Computed values

Formula & Space group & System & Method & Result \\
\hline
α-quartz SiO2 & P3221 & C on Si's site next to interstitial O, charge 0, C1 symmetry, atom: the defect's C, with 4 O as neighbours & r²SCAN & on-site force constant (stiffest axis, with all other atoms held) 45.4 eV/Å²; on-site force constant (middle axis, with all other atoms held) 41.0 eV/Å²; on-site force constant (softest axis, with all other atoms held) 39.1 eV/Å² \\
Si-I & - & C-C pair (C_i–C_i), charge -1, C2h symmetry, atom: the defect's C with the shorter distance to its nearest Si, with 3 Si as neighbours & r²SCAN & on-site force constant (stiffest axis, with all other atoms held) 48.8 eV/Å²; on-site force constant (middle axis, with all other atoms held) 19.8 eV/Å²; on-site force constant (softest axis, with all other atoms held) 2.37 eV/Å² \\
4H-SiC & P6_3mc, #186 & B-F pair (B_C–F_i), 4H polytype, charge 0, Cs symmetry, atom: the defect's B, with 1 F and 3 Si as neighbours & r²SCAN & on-site force constant (stiffest axis, with all other atoms held) 29.1 eV/Å²; on-site force constant (middle axis, with all other atoms held) 28.4 eV/Å²; on-site force constant (softest axis, with all other atoms held) 19.7 eV/Å² \\
monoclinic HfO2 & P21/c & interstitial F next to interstitial H, charge +1, C1 symmetry, atom: the defect's H, with 1 O and 1 Hf as neighbours & r²SCAN & on-site force constant (stiffest axis, with all other atoms held) 44.4 eV/Å²; on-site force constant (middle axis, with all other atoms held) 2.79 eV/Å²; on-site force constant (softest axis, with all other atoms held) 2.41 eV/Å²; harmonic zero-point energy with H less that with D 91 meV \\